Q: What does r²SCAN ΔSCF on r²SCAN+rVV10 geometries give for a surface Si atom (bonded to O and 2 Si, and to O of the adsorbate; 1.4 Å below the adsorbate-free surface's top heavy atom) beside reacted MoO2Cl2 (split into Cl2MoO (on O) and O (on Si)) on fully OH-functionalized Si(111), one OH per top-layer atom (coverage 0.87 per nm²) (remark: its lab check passed, but had no case like this; an idealized termination; other products may be lower)?
A: The binding energy E$_{b}$ of the silicon 2p3/2 level with respect to the vacuum level of the surface without adsorbates (calibrated to one measured line) is 105.12 eV, the binding energy offset of the silicon 2p3/2 photoemission peak from the substrate's own peak is 1.50 eV, the initial-state contribution to the substrate-referenced silicon 2p3/2 binding-energy shift is 0.81 eV and the Si 2p3/2 final-state shift vs. the substrate line is 0.69 eV.

Q: What does r²SCAN+rVV10 give for Y on Bi's site in rhombohedral Bi2Te3 (R-3m)?
A: The minimum Y–Te interatomic distance in charge state 0 is 3.10 Å and the displacement of Y from the lattice site in charge state 0 is 0.16 Å.

Q: What does harmonic transition-state theory on r²SCAN+rVV10//rev-vdW-DF2 give for the reaction Rh(cod)(Cp)* → Rh(Cp)* + cod* on Rh(111) precovered with 7.6 CO per nm² (1.57 nm² cell, cod: 1,5-cyclooctadiene) (remark: the same calculation in rev-vdW-DF2 missed its lab check on clean surfaces' barriers; the barrier may be too high, as the path starts above the reactants' lowest state; any barrier to entering the layer is left out; DFT didn't follow the whole path; the slab's lower magnetic state isn't used; may be too fast, as any rise to the separated fragments isn't counted)?
A: The log10 of the probability of reaction per impinging gas molecule at 300 °C, provided the layer does not block it is -0.1.

Task: estimate the r²SCAN molecular dynamics result for the recoil ejection of N from the surface of initially bare Mo(110), then modified (added N: 14.3 per nm²) (kick along the outward normal to the N atom, which has 2 N-Mo bonds to the surface and is outermost, 0.84 nm² cell at 0 K, one trajectory after a recoil of 8.372 eV).
Answer: sphere-integrated magnetic moment on the N after 5.23 fs 0.00 Bohr magnetons, sphere-integrated magnetic moment on the N after 11.66 fs 1.07 Bohr magnetons, sphere-integrated magnetic moment on the N after 19.66 fs 1.42 Bohr magnetons, sphere-integrated magnetic moment on the N after 29.15 fs 1.65 Bohr magnetons, sphere-integrated magnetic moment on the N after 39.94 fs 1.76 Bohr magnetons and sphere-integrated magnetic moment on the N after 53.88 fs 1.84 Bohr magnetons

Task: estimate the r²SCAN+rVV10//rev-vdW-DF2 result for Ir(cyclo[CCH$_{2}$CH$_{2}$CHCHCH$_{2}$CH$_{2}$CH])* → Ir* + cyclo[CCH$_{2}$CH$_{2}$CHCHCH$_{2}$CH$_{2}$CH]* on Ir(111) with 3.9 N/nm² preadsorbed (1.03 nm² cell) (remark: this method puts whole depositions too far uphill; the layer rearranges into a higher form than its reference, and a lower one may exist).
Answer: reaction energy with each species adsorbed separately 1.67 eV

Task: estimate the r2SCAN result for ruthenium silicide (RuSi) (Pm$\bar{3}$m) (in compression along [100], other stresses relaxed).
Answer: ΔV/V$_{0}$ at a compressive strain of 0.8% -0.5 %, ΔV/V$_{0}$ at a compressive strain of 2% -1.2 %, ΔV/V$_{0}$ at a compressive strain of 4% -2.3 %, ΔV/V$_{0}$ at a compressive strain of 6% -3.4 %, ΔV/V$_{0}$ at a compressive strain of 8% -4.5 % and ΔV/V$_{0}$ at a compressive strain of 10% -5.4 %

Task: estimate the HSE06 ΔSCF on r²SCAN geometries result for substitutional Pt on the Si site (Pt$_{\mathrm{Si}}$) in β-Si$_{3}$N$_{4}$ (charge -2, atom: Pt with 4 N at 1.92 to 2.34 Å and 1 Si at 2.42 Å, part of the defect) (remark: such values missed their lab check, which had only other elements; the ground state's spin is unsure).
Answer: Pt 4f BE shift referenced to the platinum-on-silicon defect with charge 0 -3.40 eV

Task: estimate the r²SCAN ΔSCF on r²SCAN+rVV10 geometries result for a C atom (in a molecule with no bond to the surface; bonded to 3 H and C; one of 2 alike) of intact adsorbed SiMe3(NEt2) on amorphous Al2O3 with 7.2 OH per nm² (coverage 0.90 per nm²) (remark: not checked against measurements; one small patch, and a learned potential made the glass; the surface is metastable, as it has a lower form).
Answer: core-level C 1s binding-energy shift (relative to C bonded to 3 H and C in gaseous SiMe3(NEt2)) -0.43 eV, initial-state part of the C 1s shift (relative to C bonded to 3 H and C in gaseous SiMe3(NEt2)) 0.30 eV and final-state (screening) part of the C 1s shift (relative to C bonded to 3 H and C in gaseous SiMe3(NEt2)) -0.73 eV

Q: What does optB88-vdW on rev-vdW-DF2 geometries give for an ordered monolayer of the carboxylic acid C8H8O2 (R-COOH → RCOO* + ½ H2, R = benzyl) on bare Cu(100) (3.94 molecules per nm², 2 per cell) (remark: not checked against measurements; noisy by about 0.05 eV)?
A: The work function of the unfunctionalized surface is 4.84 eV.

Q: What does rev-vdW-DF2 give for solid Mo(C5H4tBu)2H2 (molecular crystal, space group P-1, 2 formula units per primitive cell) (remark: this method missed its lab check on differences between like compounds; probably too high, as the crystal has no thermal expansion or disorder)?
A: The molar entropy of sublimation at T = 298 K and p = 1 bar is 232 J/(mol K).

Task: estimate the RPBE//r²SCAN+rVV10 result for the reaction Mn* + 2 Cl* + 2 CH3CN(g) → Mn vacancy + MnCl2(CH3CN)2(g) at a top Mn atom (originally bonded to 5 Cl) on MnCl$_{2}$(10$\bar{1}$4) slab (1.58 nm² cell) (remark: not checked against measurements).
Answer: overall reaction energy per removed atom 0.04 eV

Task: estimate the HSE06 on r²SCAN geometries result for a Zn atom (bonded to 5 O at 1.89 to 2.22 Å) in amorphous phase of In-Ga-Zn-O with 1:4:1 cation stoichiometry (defect-free, quenched sample 5) (remark: such values missed their lab check; a learned potential made the glass).
Answer: QCC C_Q for Zn-67 -22.2 MHz

Q: What does r2SCAN give for a Ga atom (bonded to 5 O; to 4 O without the defect; 3.33 Å from the defect) at an O vacancy (charge +2; the missing O was bonded to 3 In; nearest metals In at 1.8 Å, In at 2.1 Å, In at 2.5 Å, In at 3.3 Å and Ga at 3.3 Å) in amorphous In-Ga oxide (In:Ga = 2:1) (remark: not checked against measurements; a learned potential made the glass; includes a lasting rearrangement of the glass; without the cell's charged background, about 0.2 eV higher per unit of positive charge; with the core hole its sign may differ)?
A: The initial-state contribution to the Ga 1s binding energy shift from the average over Ga atoms in the defect-free film is 0.07 eV and the initial-state Ga 1s core-level binding energy shift relative to the same atom in the defect-free structure is 0.04 eV.

Task: estimate the r2SCAN result for an O atom (bonded to 3 In at 2.05 to 2.08 Å) in amorphous In2O3 (defect-free, quenched sample 5) (remark: such values missed their lab check; a learned potential made the glass).
Answer: nuclear quadrupole coupling constant C_Q of ¹⁷O 4.99 MHz and η$_{Q}$ 0.51

Task: estimate the RPBE//rev-vdW-DF2 result for the reaction Ni(CH2CHCH2)(Cp)* → Ni(CH2CHCH2)* + (Cp)* on Ni-terminated δ-Ni2Si(100) (axes b < a < c) precovered with 4.8 I per nm² (1.05 nm² cell) (remark: the layer rearranges into a higher form than its reference, and a lower one may exist; the reactant is unbound in this method, so this means little).
Answer: activation energy (E$_{a}$) relative to the adsorbed reactant state 2.16 eV

Q: What does HSE06 on r²SCAN geometries give for an O atom (bonded to 2 In and 2 Zn; 2.78 Å from the defect) at an O vacancy with one H 2.3 Å away (charge -1; as H on metal; the missing O was bonded to 1 In and 2 Ga; the metals nearest to the vacant site are Ga at 1.5 Å, Zn at 1.6 Å, Zn at 2.3 Å, Ga at 2.5 Å and Ga at 3.0 Å) in amorphous InGaZnO$_{4}$ (remark: such values missed their lab check; a learned potential made the glass; metals trap two of the electrons, and in HSE06 such forms are almost never as stable as charge +1)?
A: The nuclear quadrupole coupling constant C_Q of ¹⁷O is 2.36 MHz.

Task: estimate the PBEsol result for copper atoms randomly occupying zirconium lattice sites in zirconium nitride (ZrN) (Fm$\bar{3}$m) (2.9 per 100 lattice sites, or 6% of the Zr sites).
Answer: density ρ 7.30 g cm⁻³ and volume change relative to the perfect crystal with the same number of lattice sites (uncertainty at least 0.5 percentage points) -0.2 %

Task: estimate the HSE06 result for a missing Si atom (V$_{\mathrm{Si}}$) in zircon-type ZrSiO$_{4}$ (net spin 1 μB at charge -3 and 0 μB at charge -4) (remark: one charge is never the lowest (negative U)).
Answer: configuration-coordinate difference ΔQ between the q = -3 and q = -4 equilibrium geometries 3.27 amu^½ Å and largest shift in atomic position between the relaxed -3 and -4 charge states 0.23 Å

Task: estimate the ωB97M-V/SMD//B3LYP-D4 with no outer waters result for [MgBr(H$_{2}$O)$_{5}$]⁺ in aqueous solution (octahedral, singlet).
Answer: WBO(Mg–Br) 0.17, lowest Mg–O(H2O) WBI 0.08 and max. WBI(Mg–OH2) 0.09

Task: estimate the dielectric-dependent r²SCAN hybrid on r²SCAN geometries result for Be substituting for Ga at an a-type threading edge dislocation (TED) in gallium nitride (GaN) (P6$_{3}$mc) (Burgers vector 1/3⟨11-20⟩, line along [0001], glide plane (1-100), core structure: 8 ring, one defect per 10.4 Å of line) (remark: the same calculation in r2SCAN missed its lab check in Si).
Answer: defect–dislocation interaction energy at defect charge q = -1, with attraction counted as positive 1.91 eV

Task: estimate the r2SCAN result for the N interstitial (N$_{\mathrm{i}}$) in 3C-SiC (F$\bar{4}$3m) (net spin 1 μB at charge 0 and 0 μB at charge -1) (remark: the carrier changes its orbital on the way; one charge would lose its carrier to a band; such barriers missed their lab check, and real ones can be far lower).
Answer: classical barrier to electron trapping by the defect in charge state 0, from configuration-coordinate curves 0.42 eV

Q: What does HISS give for near-interfacial O_i defect in an a-HfO$_{2}$/a-Al$_{2}$O$_{3}$ stack (5.8 Å into the amorphous HfO2 from interface 1, bonded to 3 Hf + 1 O at charge +2, bonded to 4 Hf at charge -2, Fermi level at the VBM of amorphous HfO2, against O2 molecules) (remark: one site in one model; not checked against measurements)?
A: The E$_{f}$ (q = +2) is -2.44 eV, the E$_{f}$ (q = +1) is -0.66 eV and the E$_{f}$ (q = 0) is 0.71 eV.

Task: estimate the r2SCAN result for an O atom (bonded to 3 In; 2.92 Å from the defect) at interstitial H (charge -1; as a hydroxyl; nearest metals Zn at 2.4 Å, In at 2.5 Å, Zn at 2.6 Å, In at 2.8 Å and In at 3.1 Å) in a-InZnO (In:Zn = 2:1) (remark: not checked against measurements; a learned potential made the glass; metals trap two of the electrons, and in HSE06 such forms are almost never as stable as charge +1; includes a lasting rearrangement of the glass; without the cell's charged background, about 0.2 eV higher per unit of positive charge; with the core hole its sign may differ).
Answer: initial-state contribution to the O 1s binding energy shift from the average over O atoms in the defect-free film -0.12 eV and initial-state O 1s core-level binding energy shift relative to the same atom in the defect-free structure 0.18 eV

Q: What does r²SCAN+rVV10 with HSE06 band edges give for substitutional P on the S site (P$_{\mathrm{S}}$) in B1 PbS (in the growth that favours it most, with chemical potentials relative to the elements of -0.04 eV for P and -1.31 eV for S) (remark: not checked against measurements)?
A: The defect formation energy ΔH$_{D}$,q (q = +1, E$_{F}$ = E$_{V}$) is 1.32 eV, the defect formation energy ΔH$_{D}$,q (q = -1, E$_{F}$ = E$_{V}$) is 0.65 eV and the defect formation energy at mid-gap is 0.24 eV.